Calculated properties

hybrid DFT (HSE06) gives SnGeHf2Br12 in C2/m (remark: doubtful: it includes the strain energy of another functional's geometry) an energy of mixing ΔE_mix (reference states: SnHfBr6 and GeHfBr6, both in space group C2/m) of 0.641 meV per atom.